Calculated properties

Al3B3N3SbP2 (space group P-62m) was studied in DFT-LDA (remark: doubtful: it includes the strain energy of another functional's geometry), where its E_mix (ref. AlBNP and AlBNSb, both P-6m2) equals -48.67 meV/atom. Within PET-OMAD-S (machine-learned potential), Al₃B₃N₃Sb₂P (space group P-62m) (remark: doubtful: it includes the strain energy of another functional's geometry) is found to have an E_mix (ref. AlBNP and AlBNSb, both P-6m2) of -48.19 meV/atom.